an optimally tuned hybrid (PBE-based, with a spin-orbit correction) gives chalcopyrite CuAlTe2 a calculated Eg^dir − Eg (optimally tuned hybrid) of 0.00 eV.
an optimally tuned hybrid (PBE-based, with a spin-orbit correction) predicts that tetragonal CdZn4O5 in No. 82 has a calculated Eg^dir − Eg (optimally tuned hybrid) of 0.00 eV.
an optimally tuned hybrid (PBE-based, with a spin-orbit correction) gives orthorhombic TiSnO4 in No. 35 a calculated Eg^dir − Eg (optimally tuned hybrid) of 0.00 eV.
an optimally tuned hybrid (PBE-based, with a spin-orbit correction) predicts that hexagonal BeMoN2 in No. 186 has a calculated Eg^dir − Eg (optimally tuned hybrid) of 0.10 eV.